compound & space group & system & functional & remark & result \\
\hline
CdHgZn$_{2}$S$_{4}$ & P3m1 & - & r2SCAN & - & unit cell dimension a 3.970 Å; unit-cell edge length c 13.22 Å; ρ 5.265 g/cm3; average nearest-neighbor distance 2.407 Å; average nearest-neighbor distance around Zn (CN = 4) 2.381 Å \\
Na2S & - & (111) film, about 11 Å thick, with Li for the outermost Na & PBEsol & - & CBM depth below vacuum 2.46 eV \\
PtInAl & F$\bar{4}$3m & neutral Al-on-Pt antisite defect, 24 atoms per supercell, pure elements as reference & revTPSS & doubtful: it includes the strain energy of another functional's geometry & E$_{f}$ 1.95 eV \\
Cd$_{2}$NF & R$\bar{3}$m & (11$\bar{2}$0) slab, film thickness 6.9 Å & LDA & doubtful & density of states N(E) averaged over approximately E$_{F}$ ± 0.2 eV 0.209 states/eV per atom \\
hafnium ditelluride & P$\bar{3}$m1 & atomically thin sheet, 2 ML & LDA & - & work function Φ 4.97 eV \\
BaPtSi$_{3}$ & I4mm & La replacing Ba, 1 out of 5 & PBE & doubtful: it includes the strain energy of another functional's geometry & energy of substitution -0.85 eV \\
ScInN$_{2}$ & I4$_{1}$/amd & (001) slab, film thickness 4.5 Å & PBEsol & - & average nearest-neighbor distance 2.192 Å; height difference between the highest and lowest nuclei in the film 2.385 Å; min. internuclear distance 2.091 Å \\
B$_{4}$N$_{3}$P & Cm & (010) slab, film thickness 5.4 Å & LDA & - & CBM depth below vacuum 3.41 eV \\